Calculated properties

Cd2SeS (space group Cm) was studied in PBE (remark: doubtful: it includes the strain energy of another functional's geometry), where its formation energy referenced to the P63mc phases of CdSe and CdS equals 6.451 meV per atom.